DFT results

When an isolated system of one neutral gallium atom and one neutral silver atom (lowest electronic state found) is calculated with scalar-relativistic r²SCAN, the excitation energy from the lowest to the next electron configuration found at 0.45 Å is 0.70 eV, the excitation energy from the lowest to the next electron configuration found at 0.6 Å is 1 eV, the excitation energy from the lowest to the next electron configuration found at 0.9 Å is 0.84 eV, the excitation energy from the lowest to the next electron configuration found at 1 Å is 0.83 eV, the excitation energy from the lowest to the next electron configuration found at 1.1 Å is 0.12 eV and the excitation energy from the lowest to the next electron configuration found at 1.2 Å is 0.58 eV.
When C at the Rh(111)/α-quartz SiO2(0001) coincidence interface with O-terminated SiO2 (one solute atom per 0.81 nm², matched at 13:4 surface cells, rotated by 13.9°, SiO2 strained by -1.5% and -1.5%) is calculated with DFT-PBEsol (remark: not checked against measurements; an idealized interface, with no sites tried inside the SiO2), the lowest segregation energy, referenced to an interstitial site in bulk Rh (negative values favour segregation) is -0.70 eV.
We ran transition-state theory with Eckart tunneling on r²SCAN-D4//ωB97X-D3(BJ) on the homogeneous gas-phase protolytic reaction between SiCl4 and HI producing SiCl3I and HCl (remark: the same calculation in ωB97M-V missed its lab check on rates) and found that its decadic logarithm of the reaction rate constant in cm³ per molecule per second at 100 °C in the high-pressure limit is -35.8, its decadic logarithm of the reaction rate constant in cm³ per molecule per second at 200 °C in the high-pressure limit is -30.9, its decadic logarithm of the reaction rate constant in cm³ per molecule per second at 300 °C in the high-pressure limit is -27.7 and its decadic logarithm of the reaction rate constant in cm³ per molecule per second at 400 °C in the high-pressure limit is -25.4.
We ran HSE06-D3(BJ)//r²SCAN+rVV10 on the etch step (*Ge)(*GeH)2GeF + HF(g) + H2O(g) → (*Ge)(*GeH)GeF2 + *GeH2 + H2O(g) (HF breaking the Ge-Ge chain bond, with H2O as the proton's relay) on H-Ge(110) surface with each top Ge atom singly terminated (1.36 nm² cell) (remark: its k-points omit Γ, so the gap may be too wide) and found that its calculated E_g of the thin slab before reaction, surface states included is 2.48 eV, its vacuum-aligned HOMO level of the starting slab is -5.36 eV, its position of the slab's lowest empty level prior to reaction, with the vacuum level set to zero is -2.88 eV, its calculated E_gap (thin slab, incl. surface states, TS) is 2.17 eV, its calculated HOMO–LUMO gap of the thin slab after the step (including surface states, any gaseous product removed) is 2.41 eV and its vacuum-referenced energy of the slab's highest occupied state after reaction and desorption of any volatile product is -5.45 eV.
When the reaction Si-O + NH3 → Si-NH2 + H-O of one molecule with one Si-O bond in non-crystalline SiO2 of normal mass density from a bond-switching simulation (at one 1.61 Å bond picked as typical, with the attacked Si bonded to 4 O, and the leaving O to 2 Si at an angle of 132° to the bond) is calculated with r²SCAN+rVV10 (remark: the glass is a bond-switching model; the attacked bond doesn't fully break), the calculated E_g(Γ) at the transition state is 5.20 eV and the calculated Γ-point electronic gap of the cell in the reaction's final state is 4.61 eV.
We ran PBEsol ΔSCF on r²SCAN+rVV10 geometries on an N atom (in C6H18HfN3; bonded to 2 C and Hf) of the adsorbed product of the step O-H* + Hf(NMe2)4 → O-Hf(NMe2)3* + HNMe2 on hydroxyl-covered monoclinic ZrO2(-111) with a bridging OH density of 4.5 × 10¹⁴ cm⁻² (coverage 0.75 per nm²) (remark: its lab check passed, but had no case like this; the product may have lower forms) and found that its N 1s BE (vs. E_vac of the adsorbate-free surface, one-point calibration to experiment) is 402.44 eV.
We ran RPBE//r²SCAN+rVV10 on the reaction I* + H* → HI(g) (recombinative desorption) at neighbouring atoms of two dimers in one row (Si-I and Si-H) on clean Si(001)-(2×1) apart from the reaction site (2.36 nm² cell) (remark: not checked against measurements; a bare dimer is flat rather than buckled in some state; the reference surface relaxed to a lower form) and found that its reaction energy to the separated products is 2.06 eV.
We ran RPBE//rev-vdW-DF2 on SiH3OC(CH3)(CHC(CH3)(O))(ads) on PtSi(011) with Si surface termination (axis convention b < a < c) (remark: the same calculation in rev-vdW-DF2 missed its lab check; a lower, chelated state may have been missed) and found that its binding energy to the surface (negative if bound) is -1.07 eV and its formation energy (gas-phase reference states: CH4, H2O, SiH4, H2) is 5.14 eV.
We ran r²SCAN+rVV10 on the reaction H* + H* → H2(g) (recombinative desorption) at neighbouring atoms of two dimers in one row (Ge-H and Ge-H) on H-covered Si(001)-2×1, with its top three layers of Ge (2.36 nm² cell) (remark: not checked against measurements) and found that its reaction energy to the separated products is 1.68 eV, its ΔE_r to the adsorbed product state, prior to desorption is 1.69 eV and its desorption energy E_des (gaseous product) is -0.01 eV.
We ran rev-vdW-DF2 on r²SCAN+rVV10 geometries on lone magnesium atom on a free-standing one-layer 1T-TiS2 membrane with one missing S atom in the top face (remark: not checked against measurements; a trap on the path costs more to leave; assumes that the spin changes freely) and found that its through-layer migration barrier for an atom landing on the upper face, relative to its landing site is 1.62 eV and its permeation barrier through the sheet from the lower side, relative to the adsorption site where the atom lands is 2.11 eV.
We ran rev-vdW-DF2 on the reaction 3 Rh(acac)(CO)2(g) + 8 SiH3Cl(g) → Rh3Si4(s) + 3 CH3CCH(g) + 4 SiCl2(g) + 3 CH2CO(g) + 6 CO(g) + 21/2 H2(g) + 3 H2O(g) (acac: acetylacetonate) (remark: this method missed its lab check, putting depositions too far uphill) and found that its reaction energy (electronic) is 13.01 eV, its reaction Gibbs energy at 200 °C with all gaseous species at partial pressures of 1 bar is -0.64 eV, its reaction Gibbs energy at 300 °C with all gaseous species at partial pressures of 1 bar is -3.21 eV and its reaction Gibbs energy at 400 °C with all gaseous species at partial pressures of 1 bar is -5.77 eV.
We ran PBEsol on r²SCAN geometries on vacancy-mediated cobalt diffusion in TaN (#187) (on N's site, paired with a vacancy of N) (remark: not checked against measurements) and found that its E_b(solute–vacancy), with E_b > 0 for attraction is 1.45 eV.
When one Pt atom on free-standing monolayer h-BN with a single B vacancy, at 6% biaxial tension is calculated with HSE06+rVV10 on r²SCAN+rVV10 geometries (remark: not checked against measurements; leaving the opening costs more), the penetration barrier through the sheet from the landing site is 0.38 eV.
We ran r²SCAN+rVV10 on the reaction Si-O + H2 → Si-H + H-O of one molecule with one Si-O bond in amorphous HfSiO4 (at one 1.62 Å bond picked as typical, with the attacked Si bonded to 4 O, and the leaving O to 2 Si at an angle of 133° to the bond, with the molecule beside it, before it reacts) (remark: a learned potential made the glass) and found that its distance of the departing oxygen atom from the attacked silicon atom is 1.62 Å, its distance of the molecule's attacking hydrogen atom from the attacked silicon atom is 3.35 Å, its distance d(H–H) between the molecule's attacking atom and the atom being transferred is 0.74 Å and its leaving O–transferred H separation is 3.07 Å.
When an isolated system of one neutral cobalt atom and one neutral xenon atom (lowest electronic state found, relative to the separate atoms) is calculated with scalar-relativistic ωB97M-V (remark: not checked against measurements), the potential energy of interaction with the atoms 1.3 Å apart is 43.83 eV, the potential energy of interaction with the atoms 1.4 Å apart is 28.72 eV, the potential energy of interaction with the atoms 1.5 Å apart is 18.91 eV, the potential energy of interaction with the atoms 1.6 Å apart is 12.48 eV, the potential energy of interaction with the atoms 1.8 Å apart is 5.549 eV and the potential energy of interaction with the atoms 2 Å apart is 2.690 eV.
When an In atom (bonded to 4 O and 1 H; to 5 O without the defect; 1.90 Å from the defect) at an O vacancy holding one H (charge +1; as H on metal; the missing O was bonded to 2 In and 1 Ga; nearest metals In at 2.0 Å, Ga at 2.0 Å, In at 2.1 Å, Ga at 3.0 Å and In at 3.5 Å) in amorphous InGaZnO4 with a low mass density of 5.24 g cm⁻³ is calculated with LAK on r²SCAN geometries (remark: such values missed their lab check, which had only other elements; a learned potential made the glass), the ¹¹⁵In C_Q is 282 MHz.